TaSi2C3 (P3m1), under uniaxial strain of +2% in the [0001] direction / HSEsol / lowest Γ-point phonon frequency excluding acoustic modes (imaginary reported as negative): 58.56 cm⁻¹